Calculated properties

- Sr2PbO2S2 [C2/m, monoclinic]: PBEsol VRH shear modulus G 24.77 GPa, E_Hill 65.21 GPa, Hill-averaged Poisson ratio 0.316, aggregate compressional wave velocity VP 4.082 km/s, polycrystalline shear wave velocity 2.116 km/s
- NbPd3Ge2 [P63/mmc]: MACE-MPA-0 (machine-learned potential) VRH shear modulus G 28.93 GPa, E_Hill 81.88 GPa, elastic stiffness c11 217.0 GPa, elastic stiffness c12 186.2 GPa, elastic stiffness c13 106.4 GPa, elastic stiffness c33 228.3 GPa